Computed values

r2SCAN+rVV10 predicts that the reaction SiCl2(g) → SiCl2* (addition to dangling bonds; the Si atom bridges the two sites) at the two atoms of one dimer (bare Si and bare Si) on otherwise Cl-passivated Si(001)-2×1 surface (2.36 nm² supercell) (remark: not checked against measurements) has a reaction energy ΔE, separated reactants → product of -2.63 eV. r2SCAN+rVV10 gives the reaction MeSH → SMe* + H* (by S-H scission, opening one of the surface's Si-O bonds; MeSH = methanethiol) on SiOCH, modeled as methylated amorphous SiO2 with 2.8 Si-CH3 and 1.4 OH per nm² (surface cell area 1.45 nm²) (remark: not checked against measurements; one patch of a glass that a learned potential made; the slab may have a lower form) an energy change of reaction from isolated reactants to adsorbed products of -0.29 eV. optB88-vdW//rev-vdW-DF2 gives the reaction H2O* + I* → HI* + OH* on Si-terminated NbSi2(10-12) (remark: not checked against measurements) a reaction energy with each species adsorbed separately of 0.49 eV. RPBE//r2SCAN+rVV10 predicts that the reaction C2H5O* → C2H5* + O* at a full inhibitor layer of ethanol (bound by EtOH → C2H5O* + ½ H2; 4.7 per nm²) on clean (111) facet of Cu (surface cell area 1.48 nm²) (remark: r2SCAN+rVV10 missed its lab check on layers' densities and losses; the products may lie far above their lowest places) has an energy change of reaction, with the products still adsorbed of 1.17 eV. r2SCAN+rVV10//rev-vdW-DF2 gives the dissociation of adsorbed MoO2(NH3)Cl2 into adsorbed MoO2(NH2)Cl2 and H on Mo/N-terminated β-Mo2N(001) (remark: this method puts whole depositions too far uphill) a reaction energy with each species adsorbed separately of 0.34 eV. RPBE//rev-vdW-DF2 predicts that the reaction Si2Cl6* → 2 SiCl3* on Si-terminated hexagonal MoSi2(10-11) (remark: not checked against measurements) has a reaction energy with each species adsorbed separately of -0.30 eV. r2SCAN+rVV10//rev-vdW-DF2 gives the cleavage of surface-bound AlF into adsorbed Al and F atoms on the Al-terminated (110) facet of Al3Ti (remark: this method puts whole depositions too far uphill) a reaction energy with each species adsorbed separately of 0.36 eV. r2SCAN+rVV10//rev-vdW-DF2 gives the reaction Ti(N(CH3)2)* → Ti(CH3NCH2)* + H* on Si-terminated TiSi(210) (axes b < c < a) (remark: this method puts whole depositions too far uphill) a reaction energy with each species adsorbed separately of 0.34 eV.